GGA-PBE predicts that Ga2AlInSb4 in Pmm2 (3 + 3 superlattice) has a mean distance from In to its 4 nearest neighbours of 2.835 Å.

GGA-PBEsol predicts that AlInPBr in Pm (2 + 2 superlattice) has a mean distance from In to its 4 nearest neighbours of 2.720 Å and a mean distance from Al to its 4 nearest neighbours of 2.549 Å.